Q: What does DFT (r2SCAN) give for Sc2MgPd4Zn (R-3m)?
A: The unscreened Drude plasma energy is 6.30 eV, the lowest plasmon energy is 11.67 eV, the −Re(ε)/Im(ε) at a wavelength of 633 nm is 0.33, the solar-weighted absorptance of an optically thick sample is 33 %, the light transmittance τv of a 10 nm layer is 47 % and the width of the hyperbolic region is 0.00 eV.

Q: What does DFT (r2SCAN) give for B2Ir3 (Fdd2)?
A: The unscreened Drude plasma energy is 3.99 eV, the minimum principal-axis bare plasma energy ħω_p,min is 3.28 eV, the −Re(ε)/Im(ε) at a wavelength of 633 nm is 0.03, the solar-weighted absorptance of an optically thick sample is 43 %, the light transmittance τv of a 10 nm layer is 24 % and the width of the hyperbolic region is 0.00 eV.

Q: What does DFT (r2SCAN) give for In2Pt2Zn3 (P63/mmc)?
A: The unscreened Drude plasma energy is 6.25 eV, the minimum principal-axis bare plasma energy ħω_p,min is 5.68 eV, the lowest plasmon energy is 13.27 eV, the −Re(ε)/Im(ε) at a wavelength of 633 nm is 1.3, the solar-weighted absorptance of an optically thick sample is 28 % and the light transmittance τv of a 10 nm layer is 45 %.

Task: estimate the DFT (r2SCAN) result for Nb2Pd9Zr (I4/mmm).
Answer: unscreened Drude plasma energy 4.09 eV, minimum principal-axis bare plasma energy ħω_p,min 2.73 eV, lowest plasmon energy 9.57 eV, solar-weighted absorptance of an optically thick sample 45 %, light transmittance τv of a 10 nm layer 14 % and width of the hyperbolic region 0.00 eV

Q: What does r2SCAN+rVV10 give for Ba2GaRh (R3m)?
A: The unscreened Drude plasma energy is 2.32 eV, the minimum principal-axis bare plasma energy ħω_p,min is 1.64 eV, the lowest plasmon energy is 5.70 eV, the −Re(ε)/Im(ε) at a wavelength of 633 nm is 0.06, the solar-weighted absorptance of an optically thick sample is 47 % and the light transmittance τv of a 10 nm layer is 36 %.

Q: What does r2SCAN+rVV10 give for PoSZr (P3m1)?
A: The unscreened Drude plasma energy is 1.68 eV, the minimum principal-axis bare plasma energy ħω_p,min is 0.43 eV, the lowest plasmon energy is 6.95 eV, the solar-weighted absorptance of an optically thick sample is 57 %, the light transmittance τv of a 10 nm layer is 51 % and the width of the hyperbolic region is 0.02 eV.

Task: estimate the DFT (r2SCAN) result for P2PaPd (I4/mmm).
Answer: unscreened Drude plasma energy 2.79 eV, minimum principal-axis bare plasma energy ħω_p,min 0.99 eV, lowest plasmon energy 17.47 eV, solar-weighted absorptance of an optically thick sample 46 %, light transmittance τv of a 10 nm layer 22 % and width of the hyperbolic region 0.12 eV

Q: What does DFT (r2SCAN) give for Y3Ni2In4 (P-6)?
A: The unscreened Drude plasma energy is 3.07 eV, the minimum principal-axis bare plasma energy ħω_p,min is 1.63 eV, the lowest plasmon energy is 13.16 eV, the solar-weighted absorptance of an optically thick sample is 44 %, the light transmittance τv of a 10 nm layer is 21 % and the width of the hyperbolic region is 0.39 eV.

Q: What does DFT (r2SCAN) give for La12Ni6Al (Im-3)?
A: The unscreened Drude plasma energy is 2.14 eV, the lowest plasmon energy is 10.83 eV, the −Re(ε)/Im(ε) at a wavelength of 633 nm is 0.38, the solar-weighted absorptance of an optically thick sample is 37 %, the light transmittance τv of a 10 nm layer is 26 % and the average interband contribution to Im(ε) in the 800–2500 nm range is 51.

Task: estimate the DFT (r2SCAN) result for Ca2In2LaNi4 (C2/m).
Answer: unscreened Drude plasma energy 3.55 eV, minimum principal-axis bare plasma energy ħω_p,min 2.52 eV, lowest plasmon energy 11.51 eV, −Re(ε)/Im(ε) at a wavelength of 633 nm 0.25, solar-weighted absorptance of an optically thick sample 40 % and light transmittance τv of a 10 nm layer 29 %

Task: estimate the DFT (r2SCAN) result for Ca2Pd2Zn15 (R-3m).
Answer: unscreened Drude plasma energy 4.39 eV, minimum principal-axis bare plasma energy ħω_p,min 3.95 eV, lowest plasmon energy 11.66 eV, −Re(ε)/Im(ε) at a wavelength of 633 nm 0.98, solar-weighted absorptance of an optically thick sample 26 % and light transmittance τv of a 10 nm layer 25 %

Q: What does DFT (r2SCAN) give for FeGa2PdRh4 (P4/mmm)?
A: The unscreened Drude plasma energy is 4.32 eV, the minimum principal-axis bare plasma energy ħω_p,min is 4.13 eV, the solar-weighted absorptance of an optically thick sample is 40 %, the light transmittance τv of a 10 nm layer is 16 %, the width of the hyperbolic region is 0.00 eV and the average interband contribution to Im(ε) in the 800–2500 nm range is 30.

Task: estimate the DFT (r2SCAN) result for Ni5Zn (Cmmm).
Answer: unscreened Drude plasma energy 5.51 eV, minimum principal-axis bare plasma energy ħω_p,min 5.23 eV, lowest plasmon energy 11.22 eV, −Re(ε)/Im(ε) at a wavelength of 633 nm 0.67, solar-weighted absorptance of an optically thick sample 29 % and light transmittance τv of a 10 nm layer 23 %

Task: estimate the DFT (r2SCAN) result for La5N4O (Immm).
Answer: unscreened Drude plasma energy 3.33 eV, minimum principal-axis bare plasma energy ħω_p,min 2.98 eV, lowest plasmon energy 1.30 eV, interband absorption edge 1.75 eV, width of the transparency window above the plasmon 0.46 eV and solar-weighted absorptance of an optically thick sample 67 %

Task: estimate the DFT (r2SCAN) result for Ag2Rh3Sr8 (Cmmm).
Answer: unscreened Drude plasma energy 1.88 eV, minimum principal-axis bare plasma energy ħω_p,min 1.64 eV, lowest plasmon energy 8.32 eV, −Re(ε)/Im(ε) at a wavelength of 633 nm 0.53, solar-weighted absorptance of an optically thick sample 42 % and light transmittance τv of a 10 nm layer 39 %

Task: estimate the DFT (r2SCAN) result for Al3Ge2NiSc3 (P-62m).
Answer: unscreened Drude plasma energy 3.23 eV, minimum principal-axis bare plasma energy ħω_p,min 2.66 eV, lowest plasmon energy 16.21 eV, solar-weighted absorptance of an optically thick sample 49 %, light transmittance τv of a 10 nm layer 22 % and width of the hyperbolic region 0.01 eV

Q: What does r2SCAN+rVV10 give for Ba4AuSe3 (Pm-3m)?
A: The unscreened Drude plasma energy is 1.87 eV, the lowest plasmon energy is 0.89 eV, the width of the transparency window above the plasmon is 1.83 eV, the solar-weighted absorptance of an optically thick sample is 79 %, the light transmittance τv of a 10 nm layer is 88 % and the average interband contribution to Im(ε) in the 800–2500 nm range is 0.11.

Task: estimate the DFT (r2SCAN) result for Ge2Pt3Sn2 (C2/m).
Answer: unscreened Drude plasma energy 5.37 eV, minimum principal-axis bare plasma energy ħω_p,min 4.53 eV, lowest plasmon energy 15.86 eV, −Re(ε)/Im(ε) at a wavelength of 633 nm 0.40, solar-weighted absorptance of an optically thick sample 34 % and light transmittance τv of a 10 nm layer 21 %

Task: estimate the DFT (r2SCAN) result for FeMnSi (P-62m).
Answer: unscreened Drude plasma energy 3.29 eV, minimum principal-axis bare plasma energy ħω_p,min 2.89 eV, lowest plasmon energy 20.82 eV, solar-weighted absorptance of an optically thick sample 45 %, light transmittance τv of a 10 nm layer 19 % and width of the hyperbolic region 0.00 eV

Task: estimate the r2SCAN+rVV10 result for Ba2Au2P (C2/m).
Answer: unscreened Drude plasma energy 1.98 eV, minimum principal-axis bare plasma energy ħω_p,min 1.18 eV, lowest plasmon energy 10.07 eV, solar-weighted absorptance of an optically thick sample 61 %, light transmittance τv of a 10 nm layer 38 % and width of the hyperbolic region 0.00 eV

Task: estimate the DFT (r2SCAN) result for Ca2MgZn6 (P-3m1).
Answer: unscreened Drude plasma energy 5.61 eV, minimum principal-axis bare plasma energy ħω_p,min 5.05 eV, lowest plasmon energy 11.18 eV, −Re(ε)/Im(ε) at a wavelength of 633 nm 2.0, solar-weighted absorptance of an optically thick sample 19 % and light transmittance τv of a 10 nm layer 33 %

Task: estimate the DFT (r2SCAN) result for AuNi2Rh (P4/mmm).
Answer: unscreened Drude plasma energy 5.98 eV, minimum principal-axis bare plasma energy ħω_p,min 5.62 eV, −Re(ε)/Im(ε) at a wavelength of 633 nm 0.74, solar-weighted absorptance of an optically thick sample 27 %, light transmittance τv of a 10 nm layer 21 % and width of the hyperbolic region 0.00 eV

Task: estimate the DFT (r2SCAN) result for MoPdPt6 (P4/mmm).
Answer: unscreened Drude plasma energy 4.48 eV, minimum principal-axis bare plasma energy ħω_p,min 2.69 eV, −Re(ε)/Im(ε) at a wavelength of 633 nm 0.59, solar-weighted absorptance of an optically thick sample 25 %, light transmittance τv of a 10 nm layer 11 % and width of the hyperbolic region 0.00 eV

Task: estimate the DFT (r2SCAN) result for MgPd5Sb (P4/mmm).
Answer: unscreened Drude plasma energy 4.81 eV, minimum principal-axis bare plasma energy ħω_p,min 4.47 eV, −Re(ε)/Im(ε) at a wavelength of 633 nm 0.38, solar-weighted absorptance of an optically thick sample 37 %, light transmittance τv of a 10 nm layer 22 % and width of the hyperbolic region 0.00 eV